Sc₂AlN (C2/c, no. 15), neutral Al vacancy, in the aluminum-rich limit; r2SCAN; E_f 2.1 eV
1:2 ordered perovskite Ba₃MgNb₂O₉, (011̄2) slab; r2SCAN; surface formation energy 0.9 J m-2
MgZrO₃ (R3̄, no. 148), (0001) slab; the study of adsorption in HSE06 (starting from r2SCAN's structures); HSE06 adsorption energy of F 2.023 eV
CuV2Te4 (Pm), (001) surface; r2SCAN+rVV10; surface formation energy 0.5 J m-2
BaAu4Bi12 (Im-3); r2SCAN+rVV10; cell volume per atom 31 Å3/atom
Ho6CoTe2 (Amm2), (011) surface; r2SCAN; surface formation energy 0.7 J m-2
SiO2 (Pm-3m); r2SCAN0; ΔEf -3.1 eV/atom; vs expt.: SiO2 (low quartz (α), P3121): formation enthalpy = -910.7 kJ/mol (298 K)
Sc2BiSe (P-6m2); r2SCAN+rVV10; rigidity modulus 45 GPa; E 111 GPa
Ag₈Se (I4/mmm, no. 139), (1 0 1) slab; r2SCAN; surface formation energy 0.7 J m-2
Ti₄N (Cmmm, no. 65), (2 0 1) slab; r2SCAN; E_ads(F) from r2SCAN -3.496 eV
TiVC2 (R-3m), dilute Si solute; r2SCAN; solution energy of Si on the C site 3.44 eV; heat of solution of silicon on the carbon sublattice at the solubility limit 4.03 eV; ΔV per Si-for-C substitution 11.0 Å^3
Pt₂Bi₃Sb (P2₁, no. 4); HSE06 with spin-orbit coupling; SOC-induced band gap narrowing (HSE06) 0.00 eV